Computed values

HSE06 gives substitutional Fe on the Ga site (Fe_Ga) (site 3 of 5) in monoclinic AlAs₃Ga₅Sb₃ (Pm) (1 in 10) a calculated energy of the lowest unoccupied state relative to the highest occupied state of 0.000 eV. r2SCAN gives substitutional Ge on the Al site (Ge_Al) in rhombohedral AlInO₂ (R3̄m) (1 in 7) a calculated energy of the lowest unoccupied state relative to the highest occupied state of 0.000 eV. HSE06 predicts that substitutional La on the Ti site (La_Ti) in monoclinic F₅GaTi (C2/c) (1 in 4) has a calculated energy of the lowest unoccupied state relative to the highest occupied state of 0.670 eV, a total spin moment m_s of the cell of 1 μ_B and a largest atomic spin magnetic moment of 0.624 μ_B. HSE06 predicts that orthorhombic CrIn₂O₈Te (Cmmm) has a calculated energy of the lowest unoccupied state relative to the highest occupied state of 2.067 eV and a largest atomic spin magnetic moment of 1.851 μ_B. LDA predicts that substitutional As on the S site (As_S) in orthorhombic InKS (Cmcm) (1 in 12) has a calculated energy of the lowest unoccupied state relative to the highest occupied state of 0.000 eV. LDA predicts that wurtz-stannite copper cadmium tin sulphide has a calculated energy of the lowest unoccupied state relative to the highest occupied state of 0.026 eV. DD-RSH-CAM predicts that substitutional C on the N site (C_N) (site 1 of 4) in orthorhombic Al₆GaN₇ (Imm2) (7.14% C) has a calculated energy of the lowest unoccupied state relative to the highest occupied state of 2.205 eV, a total spin moment m_s of the cell of 1 μ_B and a largest atomic spin magnetic moment of 0.356 μ_B. HSE06+D3(BJ) gives substitutional Be on the Se site (Be_Se) (site 3 of 3) in monoclinic hafnium triselenide (HfSe₃) (P2₁/m) (1 in 24) a calculated energy of the lowest unoccupied state relative to the highest occupied state of 0.000 eV.